Relaxed structures from a DFT study of interstitial H near the interface of amorphous La2O3 on amorphous SiO2

They can include metastable forms and reference structures, such as a clean host or a free molecule. Learned potentials proposed many of the starting structures, and made any amorphous part.

A periodic cell (HLa72O248Si70, charge -1), relaxed in HSE06:
391
Lattice="11 11 0 -11 11 0 0 0 26.0342" pbc="T T T"
Si 1.345 3.872 0.083
La -6.113 10.423 0.118
La 4.903 10.444 0.093
Si 1.363 14.889 0.072
O -5.338 8.091 0.285
O 5.699 8.101 0.262
O 1 8.181 0.337
O 0.965 19.162 0.295
La -9.688 11.847 0.463
La 1.32 11.883 0.473
O -3.594 10.791 0.627
O 7.395 10.801 0.574
La -2.3 3.003 0.784
O -1.033 11.426 0.843
O 9.958 11.388 0.833
La -2.287 14.003 0.786
O 0.098 3.226 0.88
O 2.707 3.341 0.858
La -0.683 6.471 0.924
O 0.103 14.264 0.864
O 2.709 14.336 0.861
La -0.677 17.439 0.891
O -8.001 10.471 1.105
O 3.018 10.522 1.092
La 2.803 6.985 1.418
La 2.809 18.023 1.402
O -4.909 14.293 1.542
O 6.116 14.286 1.542
O -2.207 4.961 2.211
O -2.202 15.928 2.21
O 5.376 10.584 2.437
O -1.524 8.239 2.548
La -3.781 8.983 2.533
La 7.231 8.981 2.489
O -5.638 10.58 2.454
O -1.563 19.143 2.491
O 0.89 6.14 2.609
O 0.92 17.14 2.58
La -4.537 5.318 2.805
O -2.425 13.032 2.846
O 8.591 13.05 2.848
La -4.533 16.344 2.778
O 4.094 5.681 2.937
O -9.737 11.905 2.916
O 1.259 11.901 2.933
O 4.093 16.681 2.929
La -0.963 11.033 3.298
La 10.049 11.062 3.305
La 2.693 3.798 3.368
O -8.139 8.312 3.361
O 2.822 8.3 3.369
La 6.34 12.545 3.417
La -4.681 12.565 3.388
La 2.69 14.811 3.354
La -7.906 10.626 3.499
La 3.119 10.617 3.473
O 6.363 7.488 4.029
O -4.639 7.468 4.053
O -6.938 13.206 4.084
O 4.079 13.217 4.065
La -1.419 3.875 4.24
La 0.108 7.54 4.242
La 0.049 18.479 4.202
O 7.919 10.212 4.349
La -1.476 14.849 4.265
O -3.097 10.208 4.396
O -4.067 15.115 4.534
O -4.041 4.075 4.556
O 0.281 20.726 4.802
O 0.954 3.627 4.908
La -7.031 7.095 4.944
O 0.312 9.791 4.875
O 0.93 14.624 4.876
La 3.994 7.109 4.954
O -0.952 12.6 5.046
O -0.933 1.621 5.061
O 3.52 4.88 5.594
O -1.018 5.78 5.631
O 3.522 15.86 5.589
O -1.074 16.782 5.621
O -4.616 12.518 5.681
O 6.349 12.453 5.726
La 1.16 12.485 5.809
La 1.162 1.511 5.904
O 2.964 10.722 5.965
O -8.12 10.751 6.013
O 1.741 18.271 5.998
O 1.771 7.328 6.058
La -3.707 8.542 6.123
La 7.364 8.551 6.088
La -5.69 14.485 6.164
La 5.308 14.472 6.165
La -2.59 11.958 6.497
La 8.442 12.019 6.537
La 1.395 5.113 6.771
O 5.206 8.19 6.843
La 1.393 16.076 6.758
O -5.863 8.185 6.882
La 1.323 9.415 7.024
La 1.228 20.344 6.961
O -2.291 14.094 7.533
O -2.286 3.126 7.577
O -3.75 10.288 7.645
O 7.313 10.297 7.625
O 10.543 11.018 7.647
La -2.232 5.602 7.748
La 4.821 10.548 7.697
O -0.42 11.091 7.675
O 1.409 13.745 7.734
O 1.389 2.792 7.808
O -2.219 7.911 7.783
La -6.265 10.497 7.812
La -2.233 16.606 7.77
O -2.197 18.918 7.817
O -4.763 4.96 8.016
O -4.751 15.962 8.028
O -6.052 13.038 8.251
O 4.966 13.03 8.253
O -0.125 5.286 8.616
O -8.31 9.684 8.614
O 2.777 9.95 8.647
O -0.118 16.236 8.591
O 2.901 5.435 8.809
O 2.854 16.345 8.826
La -6.279 6.802 9.036
La 4.824 6.81 9.04
La -1.689 9.772 9.133
La 9.251 9.811 9.169
La -0.527 13.807 9.2
La -4.034 13.968 9.207
La 6.953 13.996 9.225
La -0.507 2.935 9.357
La 3.099 13.897 9.363
La -7.879 13.985 9.385
O 5.15 9.149 9.789
O -5.928 9.188 9.844
O -2.247 12.338 9.989
O 8.748 12.364 9.963
O -2.441 4.514 10.131
O -2.435 15.525 10.075
La 1.182 6.135 10.41
O 0.147 8.624 10.438
La 1.141 16.981 10.447
O 0.145 19.744 10.503
O 1.19 3.754 10.715
O 1.086 14.634 10.699
La -8.548 9.707 10.815
La 2.811 9.833 10.866
O -8.378 12.178 10.851
O 2.602 12.214 10.916
O -4.951 6.561 11.03
O 3.089 18.267 11.03
O 6.109 6.585 11.085
O 3.186 7.31 11.105
O -2.506 9.731 11.329
O 8.41 9.84 11.429
O 6.45 13.5 11.525
O -4.462 13.729 11.521
O 4.07 14.83 11.489
La -4.641 8.864 11.622
O -6.915 14.859 11.572
La 6.317 8.849 11.687
La -3.094 5.373 12.091
La -3.035 16.296 12.081
La -2.711 12.074 12.189
La 8.425 12.18 12.168
O 4.806 10.552 12.443
Si 5.293 14.228 12.378
Si -5.65 14.308 12.434
O -4.997 11.041 12.505
O -0.251 1.738 12.55
La 2.031 2.531 12.562
O -0.208 6.364 12.565
La -0.722 8.774 12.594
La 1.95 13.598 12.57
O -0.392 17.27 12.625
La -0.791 19.777 12.682
La 4.18 6.156 12.808
La 4.176 17.175 12.754
O -9.645 9.659 13.044
O 0.011 12.477 13.005
O 1.538 9.684 13.057
O 1.893 16.078 13.075
O -2.336 3.462 13.24
O -2.254 14.311 13.22
O 5.882 15.502 13.167
O -5.086 15.577 13.248
O 1.969 5.039 13.262
O -2.76 7.558 13.369
O 4.561 13.113 13.359
O -6.318 13.158 13.416
O -2.873 18.559 13.364
Si 4.674 11.512 13.704
Si -5.931 11.583 13.685
Si 0.599 5.689 13.799
O -5.269 7.668 13.777
O -7.332 10.801 13.817
Si 0.539 16.614 13.782
O 5.636 7.742 13.911
O -1.558 10.706 13.924
O 9.759 10.796 13.899
Si -0.229 1.033 14.046
Si -8.774 10.134 14.348
O -9.654 11.818 14.363
Si -0.466 11.787 14.389
Si 2 10.215 14.492
O 3.249 11.268 14.451
Si -1.576 3.577 14.645
O -0.358 4.654 14.593
Si -3.862 7.734 14.554
Si 7.093 7.761 14.598
O -8.072 8.471 14.551
O -0.252 15.416 14.563
O 6.003 11.369 14.654
Si -1.585 14.468 14.665
O 0.98 6.88 14.902
O 0.976 17.722 14.925
O -4.996 11.544 15.014
O -0.925 2.15 15.061
O 0.782 11.06 15.185
O -3.72 9.175 15.303
O 7.356 9.211 15.324
O -1.13 13.022 15.273
O 3.572 17.095 15.341
O 3.537 6.39 15.448
O 2.522 8.94 15.371
Si 2.402 18.293 15.472
O -2.699 15.177 15.638
O -2.673 4.099 15.741
O -3.628 6.588 15.697
Si 2.241 7.405 15.753
H -9.112 10.117 15.789
O -3.618 17.659 15.766
Si 6.686 10.557 15.887
Si -4.323 10.477 16.017
O -5.329 15.787 16.221
O 5.713 15.665 16.265
Si -3.718 5.14 16.395
Si -3.733 16.174 16.375
Si 4.256 5.441 16.613
O 7.799 11.483 16.617
Si 4.282 16.313 16.599
O -3.154 11.23 16.844
O 3.149 4.318 16.975
O -5.523 10.043 17.009
O 5.515 10.227 16.953
O 3.166 15.227 17.032
O 2.284 18.609 17.066
O 2.094 7.374 17.367
O 1.014 2.891 17.727
O 0.99 13.815 17.721
O 4.483 17.405 17.78
O 4.483 6.428 17.875
O -1.086 1.371 18.046
O -3.332 5.199 17.986
Si 8.307 12.183 17.977
O -3.34 16.137 17.965
Si -2.677 12.105 18.097
O -1.07 12.273 18.148
Si 2.423 3.526 18.18
O -3.378 13.563 18.159
O 7.599 13.619 18.215
Si 2.409 14.415 18.193
Si 3.337 18.444 18.288
Si 3.335 7.442 18.42
Si 5.232 9.857 18.49
O 3.939 8.912 18.561
Si -5.776 9.815 18.569
O 3.412 13.217 18.573
O -7.556 13.355 18.614
Si -0.214 2.555 18.729
O -7.024 8.834 18.745
Si -0.209 13.493 18.766
O -1.186 3.842 18.91
Si -2.805 3.969 18.897
O -1.19 14.781 18.919
Si -2.81 14.907 18.876
O 6.552 9.12 19.114
O -4.418 9.159 19.194
O -6.132 11.216 19.301
O 4.899 11.192 19.343
O 7.903 11.313 19.262
O 2.009 4.506 19.413
O -3.099 11.396 19.475
O 1.997 15.339 19.464
O 2.645 17.835 19.595
O 2.844 6.935 19.844
Si -7.205 12.306 19.789
Si 3.804 12.269 19.811
Si 7.655 9.923 19.998
Si -3.337 9.949 20.101
O 0.379 2.151 20.191
O 9.095 9.215 20.229
O 0.409 13.11 20.22
O -1.9 9.225 20.282
O -8.543 11.546 20.278
O 2.492 11.495 20.346
O -3.302 4.094 20.428
O -3.325 15.014 20.407
Si 2.529 5.526 20.55
Si 2.488 16.499 20.47
O -6.582 13.188 20.997
O 4.404 13.247 20.955
O 3.878 4.846 21.108
Si -9.873 12.017 21.083
Si 1.151 11.984 21.123
O 3.883 15.922 21.057
O 0.342 8.179 21.242
O 0.108 10.775 21.247
O 0.374 19.216 21.181
O 0.081 21.806 21.185
Si -0.701 20.41 21.317
Si -0.703 9.398 21.377
O 6.923 10.222 21.399
O -4.079 10.187 21.5
O 1.491 16.921 21.686
O 1.514 5.917 21.761
Si 4.407 14.607 21.828
Si -6.579 14.543 21.87
Si -3.525 3.844 22
Si -3.519 14.798 21.991
O 2.882 8.089 22.236
Si 1.374 18.467 22.215
O 2.915 19.035 22.194
Si 1.368 7.469 22.275
O 5.893 14.908 22.333
O -5.094 14.867 22.358
O -9.35 12.572 22.512
O 1.664 12.56 22.543
O -2.992 13.345 22.516
O 8.01 13.386 22.5
O -1.434 9.396 22.805
O -2.824 15.989 22.813
O -1.416 20.393 22.751
O -2.84 5.019 22.85
Si 6.34 10.106 22.866
O 4.788 9.687 23.006
Si -4.679 10.097 22.953
O -6.228 9.67 23.055
O -7.47 14.329 23.205
O 3.508 14.384 23.156
Si -7.107 8.352 23.427
Si 3.898 8.396 23.433
O 6.396 11.546 23.597
O 7.189 9.017 23.699
O -4.643 11.549 23.662
O 0.869 18.76 23.715
O -6.073 7.187 23.822
O 4.909 7.208 23.819
O 0.875 7.768 23.779
O -3.82 9.033 23.81
Si -8.531 13.197 23.774
Si 2.496 13.23 23.765
Si -3.457 12.654 23.921
Si 7.555 12.665 23.893
Si -2.234 19.7 23.928
Si -2.237 8.708 23.994
O -1.992 18.125 24.006
O -1.995 7.135 24.065
Si -2.687 5.683 24.314
Si -2.687 16.676 24.271
O -2.222 11.853 24.614
O 8.798 11.878 24.593
O 1.374 2.996 24.68
O -10.034 10.324 24.74
O 1.392 14.006 24.678
O -7.943 8.683 24.785
O 3.082 8.741 24.803
O 0.97 10.344 24.774
O -7.636 12.332 24.798
O 3.42 12.387 24.782
O -4.022 13.726 24.947
O 6.971 13.719 24.929
Si 1.356 19.812 24.922
O -4.125 5.975 25.036
Si 1.377 8.838 24.963
O -4.13 16.977 24.978
O -1.788 4.904 25.349
Si -5.486 6.827 25.317
Si 5.524 6.837 25.299
O -1.799 15.903 25.322
O -1.8 9.315 25.419
O 9.175 9.317 25.356
La -6.154 14.492 25.745
La 4.855 14.488 25.75
Si -2.169 10.829 25.923
Si 8.827 10.828 25.884
O 1.373 16.461 25.944
O 1.34 5.448 25.971
O 4.55 5.775 26.016
O 4.53 16.764 26.015
